DFT results

At the SCAN level, sodium lithium lanthanum phosphide (NaLi2LaP2) (P-3m1, No. 164) shows a calculated band gap of 1.05 eV.
At the r²SCAN level, ordered PbSi0.25Ge0.75 (P3m1, No. 156) (-2.25% (10-10) biaxial strain, out-of-plane dimension fixed) shows a mean distance to the nearest neighbour of 2.615 Å, a shortest distance from Ge to its first shell of neighbours of 2.394 Å and a longest distance from Ge to its first shell of neighbours of 2.714 Å.